Calculated properties

- gaseous MoF(OH), name: fluoro(hydroxo)molybdenum: G0W0@ωB97X-D3(BJ)//ωB97X-D3(BJ) (remark: not checked against measurements) binding energy of occupied level 1 counted down from the HOMO, degenerate levels counted once 8.4 eV, binding energy of occupied level 2 counted down from the HOMO, degenerate levels counted once 8.6 eV, binding energy of occupied level 3 counted down from the HOMO, degenerate levels counted once 9.6 eV, binding energy of occupied level 4 counted down from the HOMO, degenerate levels counted once 12.2 eV, binding energy of occupied level 5 counted down from the HOMO, degenerate levels counted once 12.4 eV, binding energy of occupied level 6 counted down from the HOMO, degenerate levels counted once 12.9 eV
- amorphous In-Zn oxide (In:Zn = 1:3), O atom (bonded to 4 Zn; 4.00 Å from the defect) at interstitial H (charge +1; as a hydroxyl; nearest metals Zn at 2.3 Å, Zn at 2.4 Å, In at 2.7 Å, Zn at 2.9 Å and Zn at 3.2 Å): r2SCAN meta-GGA (remark: not checked against measurements; a learned potential made the glass; includes a lasting rearrangement of the glass; without the cell's charged background, about 0.2 eV higher per unit of positive charge; with the core hole its sign may differ) initial-state contribution to the O 1s binding energy shift from the average over O atoms in the defect-free film -0.09 eV, initial-state ΔBE(O 1s) vs. the same atom without the defect 0.06 eV
- initially bare MgO(100), then modified (O replaced by 2 Cl: 5.7 per nm²), recoil ejection of MgCl from the surface, kick along the outward normal to the group MgCl as a whole with ligands that it shared with its neighbours, which has 5 Mg-Cl and 1 Cl-Mg bonds to the surface and whose Mg lies 1.42 Å below the highest atom, 1.41 nm² cell at 0 K: RPBE on r2SCAN geometries (remark: not checked against measurements) unrelaxed removal energy of neutral MgCl (all atoms fixed) 6.21 eV
- monoclinic P21/c ZrO₂ with 12.5% cation-site Pr doping and 3.12% of O sites vacant for charge compensation, 0 GPa, Zr₂₈Pr₄O₆₂ quasirandom supercell, single configuration: r2SCAN+rVV10 lattice angle β 98.4 °, cell volume divided by the number of cation sites 36.21 Å^3